DFT results

the gas-phase reaction Al(C2H5)2F → Al(C2H5)(CH2)F + CH3 by a collision-limit estimate on CCSD(T)//PBE0-D3(BJ) with Lindemann falloff (remark: not checked against measurements) -> log₁₀ k_ub (s⁻¹), upper bound at T = 300 °C and p(N2) = 100 Pa -12.0
gaseous WF4, name: tungsten tetrafluoride by ωB97X-D3(BJ) -> ZPE 0.239 eV, lowest normal-mode frequency (harmonic) 97 cm^-1, maximum harmonic vibrational wavenumber 756 cm^-1
N on O's site in amorphous In-Ga-Zn oxide (In:Ga:Zn = 1:1:2), at an O site originally bonded to Ga at 1.80 Å, Ga at 1.88 Å, Zn at 1.96 Å by HSE06 (relaxed in HSE06) (remark: a learned potential made the glass; not checked against measurements, and a related check on crystals missed; one site in one model) -> donor ionization energy (0/+1) 1.45 eV, E_c − ε(-1/0) 0.94 eV, ε(-1/+1) − E_v 1.41 eV, ε(0/+1) − E_v 1.15 eV, acceptor ionization energy (-1/0) 1.66 eV
amorphous HfO2 with 6.7 OH per nm², reaction Ru(tmm)(CO)3 → Ru(tmm)(CO)2* + CO (Ru(tmm)(CO)3 = tricarbonyl(trimethylenemethane)ruthenium) at a full inhibitor layer of ethanol (bound by EtOH + OH* → C2H5O* + H2O; 5.9 per nm²), less one molecule per cell,, 1.19 nm² cell, gas at 10 Pa by transition-state theory on ωB97M-V//r2SCAN+rVV10 (remark: not checked against measurements; one patch of a glass that a learned potential made; with estimated vibrations) -> Arrhenius activation energy of the reaction from the adsorbed state at 250 °C 2.23 eV, lg(k/s⁻¹) for the reaction starting from the adsorbed state, 250 °C -8.3, log k_b (base 10, backward reaction, s⁻¹) at 250 °C 9.9, Arrhenius-form activation energy for release of the gaseous product from the surface at 250 °C 0.37 eV, log10 k_des (k_des in s⁻¹) for the gaseous product at 250 °C 10.3, log10 of the probability of reaction per gas-surface collision at 250 °C -19.9
clean tungsten (110) versus OH-terminated amorphous SiO2 (4.1 OH/nm²), initial uptake of HfI4 after the inhibitor aniline (100 Pa; a full layer wherever it stays), p_precursor = 10 Pa by transition-state theory on r2SCAN+rVV10 (no better than guessing on published processes) (remark: this method missed its lab check on sticking probabilities; first steps on ideal surfaces, not a film's selectivity; one patch of a glass that a learned potential made; the reference surface relaxed to a lower form; the slab has a lower form; this approach missed its lab check on selectivity; uptake on W(110) may be too high) -> lg of the substrate-to-substrate uptake rate ratio, W(110) divided by SiO2, T = 150 °C 0.0, lg of the substrate-to-substrate uptake rate ratio, W(110) divided by SiO2, T = 250 °C 0.0, lg of the substrate-to-substrate uptake rate ratio, W(110) divided by SiO2, T = 350 °C 0.0
reaction Al(iPr-amd)Cl2* → Al(iPr-amd)Cl* + Cl* on Al/Ni-terminated NiAl(110), iPr-amd: N,N'-diisopropylacetamidinate by RPBE//rev-vdW-DF2 -> E_TS − E(gas-phase reactant) 0.92 eV
few-layer WSe2 (N = 3) in the AbA CaC AbA configuration, sites labeled bottom to top, uppercase for anions and lowercase for cations by optB86b-vdW (remark: not checked against measurements) -> interplanar spacing across the van der Waals gap between layers 1 and 2 from the bottom 3.198 angstrom, interplanar spacing across the van der Waals gap between layers 2 and 3 from the bottom 3.198 angstrom
amorphous Si3N4 with 4.3 NH2 and 4.3 NH per nm², SiHCl3 adsorbed, 1.16 nm² cell by ωB97M-V//r2SCAN+rVV10 (remark: not checked against measurements; includes a surface proton's move; one patch of a glass that a learned potential made; the slab has a lower form) -> ΔE_ads for the molecularly adsorbed state (negative = stable) -0.95 eV
reduced-density amorphous InGaZnO4 (ρ = 5.53 g cm⁻³), mean spectrum of 8 random O atoms, defect-free quenched configuration #2, spectral broadening 1 eV, measured ZnO peak used as the energy calibration standard by r2SCAN with half a core hole (remark: such values missed their lab check; a learned potential made the glass) -> O K-edge onset energy (σ = 0.25 Mb) 531.96 eV, O K-edge XAS intensity-weighted average energy (IWAE, 528–548 eV) 538.94 eV, O K-edge XAS peak position (1st of 3 peaks) 536.4 eV, O K-edge NEXAFS peak energy (2nd peak out of 3) 539.7 eV, E_peak (O K-edge absorption, peak 3 of 3) 544.7 eV
NH2 on clean W(110), non-dissociative adsorption, θ = 0.88 nm⁻² by r2SCAN+rVV10 (remark: at best metastable, as a reacted form is lower in r2SCAN+rVV10) -> surface distortion energy 0.15 eV, adsorbate distortion energy 0.03 eV, adsorbate-surface interaction energy E_int at the adsorbed geometry -4.09 eV, change in nonlocal dispersion energy on adsorption -0.17 eV, adsorption ΔZPE 0.20 eV, highest harmonic ν̃ of the adsorbate 3515 cm^-1
Ge, Nb_Ge defect, total spin moment of 1 μB in the 0 charge state and 2 μB in the -1 charge state by DFT-HSE06 (remark: such values missed their lab check) -> PL band width W(0 K) for electron capture by the 0 state 0.05 eV, PL FWHM (0 K, hole capture, initial charge -1) 0.05 eV
O monomer on bare GaN(10-10) by r2SCAN+rVV10 (remark: this method missed its lab check on barriers; the search for paths was incomplete) -> adatom migration barrier for hopping in the second most favourable direction 1.266 eV